Compound  Space group  System  Theory  Remark  Result  lab value
Cr5Ir  P4/mmm  -1% biaxial strain in the (100) plane  PBEsol  doubtful  magnetic moment 0.08 μB per atom  -
TiSn3S4Te4  C2  biaxially strained by +1.5% in the (100) plane, cell otherwise fixed  r2SCAN  -  DOS near EF (about ±0.4 eV) 0.356 states/eV per atom; strain energy 2.514 meV/atom; mean biaxial stress (tension positive) 0.992 GPa  -
CaTa2O6  C2/m  -  HSE06+BSE  -  binding energy Eb of the lowest-energy direct exciton 1.061 eV; first bright exciton energy EX 5.193 eV; refractive index at λ = 589 nm from the Bethe–Salpeter equation 2.042  -
Pt10GaPb  Pmmm  -  LDA  doubtful: it includes the strain energy of another functional's geometry  E_f -0.11 eV/atom  -
TiPt6Ge6  P6/mmm  -  r²SCAN+rVV10  -  magnetic moment 0.09 μB per atom  -
In4NPSb2  R3m  biaxially strained by +3% in the (0001) plane  LDA  -  DOS near EF (about ±0.2 eV) 0.127 states/eV per atom; strain energy 13.67 meV/atom; mean biaxial stress (tension positive) 2.701 GPa  -
thortveitite-type Sc2Ge2O7  -  at a pressure of 3 GPa  rigid-ion Morse (force field)  -  volume 12.4 Å3/atom  -
full-Heusler MnCo2Si  -  biaxially strained by +2% in the (111) plane  PBEsol  -  lattice parameter a 5.614 Å; mass density 7.545 g/cm3; mean nearest-neighbour distance 2.376 Å; shortest Mn–neighbor distance in the first coordination shell 2.391 Å; longest Mn bond length in the first coordination shell 2.444 Å; (111) out-of-plane strain -1.092 %  unstrained MnCo2Si (L2_1 Heusler, Fm-3m): a = 5.65 Å
C12H10I2CdN2O4  P-1  -  rVV10  -  frequency of the lowest Γ-point optical mode (negative values denote imaginary frequencies) 29.03 1/cm  -
ZrSiC2  P3m1  -  revTPSS  -  orientationally averaged effective hole mass (harmonic average) 0.282 m_0  -
C10H8Cl2CuI2N2  P-1  -  HSE06+D3(BJ)  doubtful: it includes the strain energy of another functional's geometry  E_f -0.10 eV/atom  -
SrCuO2  Cmcm  uniaxial strain ε = +1% along [010]  r²SCAN+rVV10  -  magnetic moment 0.25 μB per atom  -
Zr2TiSe3Te3  P3m1  at a pressure of 4.5 GPa  r²SCAN+rVV10  -  DOS near EF (about ±0.2 eV) 0.275 states/eV per atom  -
HfGe7N8O4  Imm2  -  SCAN  doubtful: it includes the strain energy of another functional's geometry  E_f -0.62 eV/atom  -
CaZrSeO6  P312  -  DD-r²SCANH  -  computed direct band gap 4.959 eV  -
Cd3Sn3S4Se2  C2/m  fixed Pb3Sn3S4Se2 cell  HSE06  -  computed band-gap energy 0.97 eV  -
ordered Cd0.8Zn0.2Se  I-4  -  r2SCAN  -  volume 27.5 Å3/atom  -
C10H12As2O4  P-1  -  HSE06+D3(BJ)  -  E_f -0.22 eV/atom  -
ZrRuSi  P-62m  -  HISS+SOC  -  DOS near EF (about ±0.2 eV) 0.312 states/eV per atom  -
LuVNO  P4/mmm  biaxially strained by +4.5% in the (001) plane, cell otherwise fixed  r2SCAN  -  highest spin magnetic moment among all atomic sites 2.451 Bohr magnetons; strain energy 58.92 meV/atom; mean biaxial stress (tension positive) 16.37 GPa  -
Zr2CoAs2  P6_3/mmc  -  optB88-vdW+SOC  -  magnetic moment 0.11 μB per atom  -
HfMn2Ni9  I4/mmm  I4/mmm order with 67% unlike pairs  PET-OMat-S (machine-learned potential)  -  volume 11.8 Å3/atom  -
BaMn2As2  I4/mmm  -  LDA (VWN)  -  magnetic moment 0.00 μB per atom  -
MnCr2SnO6  R3  -  HSE06  -  highest spin magnetic moment among all atomic sites 4.550 Bohr magnetons  -